DFT results

C11b WSi2 with Co substituted on W sites at the (114)[1-10] symmetric tilt grain boundary, one solute per 0.82 nm² of boundary area | RPBE (remark: not checked against measurements) | Rice-Wang change in work of separation per solute atom, solute at its most stable site on either fracture surface (negative if embrittling): -0.29 eV
interfacial Ge at coincident Ru(0001)/TaN(0001) (WC type, Ta-terminated), solute coverage 1 atom per 1.01 nm², 16:13 coincidence cell, 13.9° rotation, TaN strained 2.2% and 2.2% | RPBE (remark: the same calculation in r2SCAN missed its lab check; an idealized interface, with no sites tried inside the TaN; the conductor would break within itself first) | ΔW_sep per solute atom (Rice-Wang), solute on the Ru fracture surface, negative for embrittlement: -0.98 eV
Mg substituting for Al at the coincidence interface of Al-terminated θ-CuAl2(001) with two sheets of graphene, one solute per 1.08 nm² of interface, 3:20 surface-cell match, rotation angle 15°, graphene under 3.5% and -0.4% in-plane strain | r2SCAN+rVV10 (remark: the same calculation in r2SCAN missed its lab check; an idealized interface, with no sites tried inside the graphene) | change in ideal work of separation per segregant atom, Rice-Wang thermodynamic model, segregant on the CuAl2 fracture surface (negative if embrittling): 0.00 eV | change in interfacial work of separation ΔW_sep per area, solute on the CuAl2 side after fracture: 0.00 J/m2
Mg at the Σ3 (112)[1-10] symmetric tilt grain boundary in bcc W, one solute atom per 0.74 nm² | PBEsol (remark: only its sign in r2SCAN was checked against measurements) | Rice-Wang change in work of separation per solute atom, solute at its most stable site on either fracture surface (negative if embrittling): -2.15 eV
C replacing Si at the NiSi2(111)/TiN(111) coincidence interface (Si-terminated NiSi2, N-terminated TiN), solute coverage 1 atom per 0.88 nm², 7:12 coincidence cell, 10.9° rotation, TiN strained -2.8% and -2.8% | PBEsol (remark: the same calculation in r2SCAN missed its lab check; an idealized interface, with no sites tried inside the TiN; the fracture surfaces are metastable; the conductor would break within itself first) | change in ideal work of separation per segregant atom, Rice-Wang thermodynamic model, segregant on the NiSi2 fracture surface (negative if embrittling): -1.21 eV
Ta at the Σ19 (331)[1-10] symmetric tilt grain boundary in fcc Cu, one solute atom per 1.11 nm² | RPBE (remark: only its sign in r2SCAN was checked against measurements) | Rice-Wang change in work of separation per solute atom, solute at its most stable site on either fracture surface (negative if embrittling): 0.12 eV